Simulation summary

At the rev-vdW-DF2 level, Si(CH₃)(OC(CH₃)(CHC(CH₃)(O))) adsorbed on the Mo(110) surface shows a shortest interfacial Si–Mo bond, adsorbate Si to surface Mo of 2.46 Å, a shortest interfacial O–Mo bond, adsorbate O to surface Mo of 2.11 Å, a shortest interfacial C–Mo bond, adsorbate C to surface Mo of 2.22 Å, an internal C-Si bond length of the adsorbate of 1.88 Å, an internal Si-O bond length of the adsorbate of 1.90 Å and a longest O–C bond in the adsorbed species of 1.47 Å.
According to RPBE at r2SCAN's lattice, substitutional arsenic neighboring a carbon interstitial (As(Si)–Cᵢ) in c-Si (charge -1, Cs symmetry, local vibrational mode: the 2nd highest of 2, mainly a stretch of As-C) has a harmonic vibrational frequency (64-site supercell, single k-point) of 714 1/cm.
At the r2SCAN ΔSCF level, Al on Si's site next to interstitial H in α-quartz SiO2 (P3221) (charge 0, atom: O with 1 Si at 1.59 Å and 1 Al at 1.69 Å, 1.7 Å from the defect) (remark: such values missed their lab check) shows an O 1s core-level binding energy shift from the defect-free crystal of -1.15 eV, an initial-state O 1s binding-energy shift with respect to the pristine crystal of -1.06 eV and a screening contribution to the O 1s binding-energy shift with respect to the pristine crystal of -0.09 eV.
At the PBEsol + dilute-defect thermodynamics level, a ruthenium self-interstitial (Ruᵢ) in RuSi (Pm-3m, #221) (remark: not checked against measurements; a host atom left its site as it relaxed; may not be converged with the cell's size) shows an effective energy of formation of the defect at low temperature, stoichiometric crystal of 8.54 eV.
At the HSE06+rVV10 on r2SCAN+rVV10 geometries level, one Pd atom on suspended graphene with a V2 defect whose 4 dangling-bond atoms are exchanged alternately for N and O (remark: not checked against measurements; may not be converged; leaving the opening costs more) shows a through-plane migration barrier across the sheet from the deepest site of 0.38 eV.
At the optB86b-vdW on r2SCAN geometries level, an aluminum interstitial (Alᵢ) in NTa (P-6m2, #187) (remark: not checked against measurements) shows an Al defect formation energy (reference: elemental bulk Al) of 9.29 eV.
At the ωB97X-D3(BJ) level, gaseous RuO2H (name: hydridodioxoruthenium) shows a Hirshfeld charge q(Ru) of 0.67 e, a net charge on each O atom from Hirshfeld population analysis of -0.31 e, a Hirshfeld charge q(H) of -0.06 e, a Hirshfeld spin population ρ_spin(Ru) of 0.86, a Hirshfeld spin population on each O atom of 0.06 and a Hirshfeld spin population ρ_spin(H) of 0.03.
At the CCSD(T)//ωB97X-D3(BJ) level, gas-phase negative ion formation via e⁻ + MgF(OH) → Mg(OH) + F⁻ (remark: not checked against measurements) shows a thermodynamic threshold (T = 0 K) of 2.76 eV.